DFT results

RbLiH2I4 in I222 by HSE06 hybrid DFT => electron band mass 0.36 m₀
FePt2In in P4/mmm by WC (remark: not the ground state) => net magnetization 0.9 μB per atom
ScHfPtZn in P4mm, no. 99 by DFT (PBEsol) => theoretical density 11.45 g/cm^3, average nearest-neighbour interatomic distance 2.824 Å, a-axis length 3.296 Å, c 6.461 Å, Pt-site bond length averaged over the 8 nearest neighbours 2.831 Å
CrPdFe2Ni2 in Imm2, no. 44 by HSE06 hybrid DFT (remark: not the ground state) => electronic DOS in a window of about ±0.4 eV centered on the Fermi energy 0.305 states/eV per atom, spin polarization near E_F -5.03 %, max. atomic spin moment m_s 3.783 μB
Ga5As4Sb in R3m, no. 160 by HISS+SOC => average volume per atom 24 Å^3/atom
chalcopyrite ZnSnN2 in I-42d, no. 122 by PET-OMat-S (machine-learned potential) => minimum optical phonon frequency ω_min at the Γ point (imaginary modes negative) 136.5 1/cm
griceite (LiF), (110)-plane biaxial strain: +1.6%, cell clamped out of plane by HSE06 hybrid DFT => theoretical bandgap 11.1 eV [observed: unstrained LiF (NaCl structure, Fm-3m): band gap = 13.6 eV]
BiSb3S6 in Cm, no. 8, 1.5 GPa by rVV10 => average volume per atom 25 Å^3/atom
Ca4SeTe3 in Cmmm, no. 65 by mBEEF => formation enthalpy -1.9 eV per atom
NaAlSnS4 in I-4 by HSE06 hybrid DFT => theoretical density 2.688 g/cm^3, average nearest-neighbour interatomic distance 2.353 Å, a-axis length 6.291 Å, c 9.271 Å, Na-site bond length averaged over the 4 nearest neighbours 2.795 Å
YZrF6 in Fm-3m, +0.5% uniaxial strain along [110] by r2SCAN meta-GGA => electronic DOS in a window of about ±0.2 eV centered on the Fermi energy 0.984 states/eV per atom, elastic strain energy -0.021 meV per atom, σ (uniaxial, tension positive) -0.048 GPa
Nb4VCrC2N4 in Cm by AM05 => average volume per atom 10 Å^3/atom
K2NiF4-type Ca2SiO4, [001]–[100] shear strain: +4.5% by HSE06 hybrid DFT (remark: without LO-TO splitting) => highest phonon wavenumber at q = 0 (without LO–TO splitting) 741 1/cm
Sc6ZnGeN8 in P-42m, no. 111 by vdW-DF-C09 => theoretical bandgap 1.8 eV
tetragonal BaPbO3 in I4/mcm, +2% biaxial strain in the (100) plane, other dimensions held by DFT (PBEsol) => elastic strain energy 9.813 meV per atom, ⟨σ_∥⟩ (tension positive) 4.768 GPa
KCaP in P-62m, no. 189 by PET-MAD-S 1.6+D3(BJ) (machine-learned potential) => average volume per atom 27 Å^3/atom